{"formula": "clean (111) surface of aluminum", "case": "surface Al atom (bonded to 7 Al, and to C of the adsorbate; 0.3 Å above the adsorbate-free surface's top heavy atom) beside the adsorbed product of the step CoCp2 → Co(C5H5)* + C5H5*, adsorbed at a surface density of 0.91 × 10¹⁴ per cm²", "xc": "PBEsol ΔSCF on r²SCAN+rVV10 geometries", "remark": "its lab check passed, but had no case like this; the product may have lower forms", "Al 2p3/2 binding energy (referenced to the Fermi level, calibrated to one measured line) [eV]": 73.02, "Al 2p3/2 core-level shift with respect to the substrate line [eV]": 0.38}